Calculated properties

amorphous Si40C44H60 (SiC:H, [H] = 42 at.%), reaction Si-CH3 + CH3OH → Si-OCH3 + CH4 of one molecule with one Si-CH3 bond, lowest located in a site search for this bond type by PBE0-D3(BJ) on r2SCAN+rVV10 geometries (remark: barely checked against measurements; the glass is a bond-switching model; probably about 0.2 eV too low, to judge by coupled cluster on molecules) => energy of the transition state with respect to the separated reactants (free molecule and glass) 1.65 eV
GeSe2 glass, reaction Ge-Se + HF → Ge-F + H-Se of one molecule with one Ge-Se bond, site selected as typical, Ge–Se distance 2.37 Å, first shell of 4 Se for the attacked Ge and 2 Ge for the leaving Se, Ge–Se–Ge = 98° by rev-vdW-DF2 on r2SCAN+rVV10 geometries (remark: barely checked against measurements; a learned potential made the glass; probably about 0.2 eV too low, to judge by coupled cluster on molecules; the highest of 2 saddles) => energy of the transition state with respect to the separated reactants (free molecule and glass) 0.90 eV, ΔE‡ relative to the molecule's lowest minimum beside the bond 1.29 eV
Si(100)(2×1)-Cl, one Cl atop each dimer atom, etch step (*Si)2(*SiCl)SiCl + Cl(g) → (*Si)(*SiCl)SiCl2 + *Si• (Cl• breaking the Si-Si back bond; biaxially strained by +2%), 1.23 nm² surface cell by r2SCAN+rVV10 (remark: this method missed its lab check on barriers; a barrierless path may exist; semilocal DFT tends to lower or remove radicals' barriers; the saddle may be that of another motion; without the halogen atom's spin-orbit coupling) => ETS − E_separated reactants -0.27 eV
densified form of amorphous SiO2, reaction Si-O + HCl → Si-Cl + H-O of one molecule with one Si-O bond, site selected as typical, Si–O distance 1.63 Å, first shell of 4 O for the attacked Si and 2 Si for the leaving O, Si–O–Si = 124° by rev-vdW-DF2 on r2SCAN+rVV10 geometries (remark: barely checked against measurements; the glass is a bond-switching model; probably about 0.2 eV too low, to judge by coupled cluster on molecules; the attacked bond doesn't fully break) => energy of the transition state with respect to the separated reactants (free molecule and glass) 2.22 eV, ΔE‡ relative to the molecule's lowest minimum beside the bond 0.89 eV